formula & symmetry & case & functional & result \\
\hline
(11-20) ilmenite-type CaSnO$_3$ surface & - & 11.0 Å film & rigid-ion Morse (force field) & surface energy γ 1.68 J m-2 \\
Hf6CuZn5 & C2/m & - & optB88-vdW & DOS within ~0.4 eV of E$_F$ 0.712 states/eV per atom \\
cubic Laves phase Mg$_2$Th & - & - & HSEsol & DOS within ~0.4 eV of E$_F$ 0.781 states/eV per atom \\
(11-20) Sc$_2$TeS surface & R3m, no. 160 & 3.8 Å film & DFT (r2SCAN) & surface energy γ 0.79 J m-2 \\
Hf5MnRh4 & P4/mmm & (110) surface, 4.5 Å film & hybrid DFT (HSE06) & computed E$_g$ 0.00 eV \\
RhPt3 & Pm-3m & (111) surface, 6.7 Å film & PET-MAD-S 1.6 (machine-learned potential) & surface energy γ 1.85 J m-2 \\
V$_2$Co$_3$NiSi$_6$ & R3m, no. 160 & neutral vanadium-on-Si antisite (site 6 of 6), 36-atom cell & DFT-PBEsol & DOS within ~0.4 eV of E$_F$ 0.550 states/eV per atom \\
MoPt$_2$Si$_3$ & Pmc2$_1$, no. 26 & In replacing Si (In$_{Si}$) (next to 1 Mo, 5 Pt and 2 Si), 1 in 12 & BEEF-vdW & DOS within ~0.4 eV of E$_F$ 0.234 states/eV per atom \\